Sn2Ge2SeS2Te (Pm) by PET-MAD-S 1.6 (machine-learned potential) (remark: doubtful: it includes the strain energy of another functional's geometry) => energy of mixing ΔE_mix (reference states: Sn2Ge2Se3Te and Sn2Ge2S3Te, both in space group Pm) 8.813 meV per atom